Simulation summary

lanthanum cobalt gallium antimonide La2CoGaSb in P4/mmm by HISS → density of states within about 0.2 eV of the Fermi level 0.419 states/eV per atom
intermetallic Fe$_3$SnAl$_2$ in #123 by r²SCAN (remark: doubtful: it relaxed to a cell whose proportions differ from the given one's by over 8%) → density of states within about 0.2 eV of the Fermi level 0.652 states/eV per atom, spin polarisation near the Fermi level -64.16 %, elastic constant C11 106.9 GPa, elastic constant C12 113.3 GPa, elastic constant C13 59.88 GPa, elastic constant C33 195.0 GPa
intermetallic Ni$_5$Al in #65, uniaxial [001] strain of -4.5% by r²SCAN → density of states within about 0.2 eV of the Fermi level 0.777 states/eV per atom, spin polarisation near the Fermi level -51.90 %, largest spin moment on one atom 0.513 μB, energy relative to the unstrained cell 9.758 meV/atom, uniaxial stress, positive in tension -5.909 GPa
SnSe$_3$ (tin selenide) in #123 by r²SCAN (remark: doubtful) → density of states within about 0.2 eV of the Fermi level 0.502 states/eV per atom, mean Fermi velocity 9.522 10⁵ m/s
SeTeZr in #12, +1.6% axial strain along [100] at fixed cross-section by vdW-DF-cx → density of states within about 0.2 eV of the Fermi level 0.141 states/eV per atom
Pt$_6$CuSb (platinum copper antimonide) in #225 by PBEsol (remark: doubtful: the average over energy may be far from the value at the Fermi level itself, and can even change the other way) → density of states within about 0.2 eV of the Fermi level 0.729 states/eV per atom
intermetallic MoRu in #187 by PBEsol → density of states within about 0.2 eV of the Fermi level 0.894 states/eV per atom, mean Fermi velocity 5.103 10⁵ m/s, Drude plasma energy (mean over directions) 7.321 eV, Drude plasma energy (in the basal plane) 7.644 eV, Drude plasma energy (along c) 6.626 eV, resistivity times mean free path, ρλ (mean over directions) 5.871 10⁻¹⁶ Ω m²
intermetallic Hf$_2$GaBi$_3$ in #115, (001) in-plane biaxial strain of -4.5% by WC → density of states within about 0.2 eV of the Fermi level 0.377 states/eV per atom, energy relative to the unstrained cell 58.82 meV/atom, mean in-plane stress, positive in tension -9.799 GPa
NaPt3B in P6/mmm by r²SCAN+SOC → density of states within about 0.2 eV of the Fermi level 0.291 states/eV per atom
intermetallic NiAuSn in #139 by LAK → density of states within about 0.2 eV of the Fermi level 0.635 states/eV per atom
intermetallic Ag$_5$Sn in #189, +2% (0001) biaxial strain, out-of-plane dimension fixed by PBEsol → density of states within about 0.2 eV of the Fermi level 0.324 states/eV per atom, mean in-plane stress, positive in tension 4.312 GPa
TaPdS$_2$ (tantalum palladium sulfide) in #166, at the lattice parameters of VPdS$_2$ by SOGGA → density of states within about 0.2 eV of the Fermi level 0.261 states/eV per atom, mean Fermi velocity 6.044 10⁵ m/s